Computed values

rhombohedral InY3N4 (R-3m, No. 166) by DFT-PBEsol (remark: doubtful: it includes the strain energy of another functional's geometry) => formation enthalpy -1.38 eV/atom
cubic MnRu (Pm-3m, No. 221) by PET-OMat-S (machine-learned potential) => formation enthalpy 0.00 eV/atom
orthorhombic Nb2Zr2HfN5 (Immm, No. 71) by DFT-PBEsol => formation enthalpy -1.66 eV/atom
NbN (P63mc) by DFT-PBE => formation enthalpy -0.78 eV/atom; vs lab value: NbN (phase not stated): formation enthalpy = -59 kcal/mol, or -1.28 eV/atom (298 K)
CuS (Fm-3m) by DFT-r2SCAN (remark: doubtful: it includes the strain energy of another functional's geometry) => formation enthalpy -0.18 eV/atom; vs lab value: CuS (P63/mmc): formation enthalpy = -53.1 kJ/mol, or -0.275 eV/atom (298 K)
rock-salt ZrC (Fm-3m) by rSCAN => formation enthalpy -1.07 eV/atom; vs lab value: formation enthalpy = -47.7 kcal/mol (cubic)
trigonal bismuth scandate (P3m1, No. 156) by DFT-PBE (remark: doubtful: it includes the strain energy of another functional's geometry) => formation enthalpy -2.19 eV/atom
rhombohedral ordered AlSe0.5S0.5 (R3m, No. 160) by MACE-MPA-0 (machine-learned potential) (remark: doubtful: it includes the strain energy of another functional's geometry) => formation enthalpy -0.74 eV/atom